DFT results

| Compound | Case | Theory | Remark | Result |
|---|---|---|---|---|
| free pair of neutral calcium and arsenic atoms | lowest-energy electronic solution found, interaction potential in units of the bare nucleus–nucleus Coulomb energy | scalar-relativistic r2SCAN | not checked against measurements | screening function χ at an internuclear separation of 1.8 Å 0.000640; screening function χ at an internuclear separation of 2 Å 0.000110; screening function χ at an internuclear separation of 2.2 Å -0.000161; screening function χ at an internuclear separation of 2.4 Å -0.000364 |
| P21/c monoclinic phase of ZrO₂ with Mg dopants at 6.25% of cation sites and charge-neutralizing O vacancies at 3.12% of sites | lattice-matched to the polar phase's (001) plane under -2% biaxial strain, own minimum-energy orientation, cation disorder from a single Zr₃₀Mg₂O₆₂ SQS | r2SCAN+rVV10 | - | cell volume divided by the number of cation sites 33.99 Å^3; half the trace of the in-plane stress tensor (tensile positive) -8.6 GPa |